gas-phase reaction Si(NMe2)3(OSiH3) → Si(NMe2)3 + OSiH3; a collision-limit estimate on r2SCAN-D4//PBE0-D3(BJ) (remark: not checked against measurements); log10 of the upper limit to the high-pressure-limit rate constant (s⁻¹) at 200 °C -40.9; log10 of the upper limit to the high-pressure-limit rate constant (s⁻¹) at 300 °C -30.3; log10 of the upper limit to the high-pressure-limit rate constant (s⁻¹) at 400 °C -22.9